Compound & Space group & Case & Method & Remark & Result & expt. \\
\hline
alpha-GeS & - & under uniaxial strain of +2% in the [010] direction & rev-vdW-DF2 & - & strain energy 1.325 meV per atom; tension-positive uniaxial stress 1.153 GPa & - \\
NiSi$_{3}$Ti$_{2}$V$_{2}$ & Pm, no. 6 & - & DFT (PBE) & - & mean bond length between the Ni site and its 9 nearest neighbours 2.513 Å & - \\
Cl$_{3}$F$_{3}$Lu$_{2}$ & P-6m2, no. 187 & - & r²SCAN+rVV10 & - & computed min. direct gap 4.976 eV & - \\
Ge$_{2}$MgO$_{6}$Zn & R3, no. 146 & (0001) biaxial strain, ε = +3% & DFT (PBEsol) & - & cell volume per atom 10.3 Å³ per atom & - \\
barium calcium titanium oxide (Ba$_{2}$CaTi$_{3}$O$_{9}$) & P-3m1, no. 164 & keeping the Ba$_{2}$SrTi$_{3}$O$_{9}$ lattice & LDA+U & - & computed min. direct gap 2.437 eV & - \\
B2NP & P3m1 & - & DFT (PBEsol) & doubtful: the gap is so narrow that the bands may be inverted & m$_{e}$* 0.41 m_e & - \\
barium platinum tin oxide (Ba$_{6}$PtSnO$_{2}$) & P4/mmm, no. 123 & - & SCAN & doubtful: it includes the strain energy of another functional's geometry & E$_{form}$ -1.41 eV per atom & - \\
titanium tin sulfide (TiSn$_{3}$S$_{8}$) & R-3m, no. 166 & - & MACE-MPA-0 (machine-learned potential) & - & stiffness matrix element C44 22.89 GPa; Poisson's ratio from the Hill-averaged bulk and shear moduli 0.267; v$_{L}$ (polycrystal) 4.581 km/s; speed of sound (shear waves, polycrystal) 2.583 km/s; Θ$_{D}$ (elastic) 301.1 K & - \\
cubic F$_{2}$Sr & Fm-3m, no. 225 & at a pressure of 2 GPa & DFT (PBE) & without LO-TO splitting & highest-frequency Γ mode without LO–TO splitting 283 cm⁻¹ & F2Sr (fluorite, Fm-3m) at ambient pressure: highest zone-centre phonon = 383 cm⁻¹ (300 K) \\
AsSbSnZn & R3m, no. 160 & under uniaxial strain of -1% in the [1-100] direction & PET-OMAD-S (machine-learned potential) & - & cell volume per atom 27.6 Å³ per atom & - \\
intermetallic TaFe$_{2}$ & Fd-3m, no. 227 & - & r2SCAN meta-GGA & - & near-Fermi-level density of states (DOS, window half-width ≈ 0.2 eV) 0.983 states/eV per atom; spin polarization P close to the Fermi level 35.50 %; maximum local spin moment 2.331 μB & - \\
intermetallic LaPt$_{5}$ & P6/mmm, no. 191 & - & rSCAN & doubtful & near-Fermi-level density of states (DOS, window half-width ≈ 0.2 eV) 0.695 states/eV per atom & - \\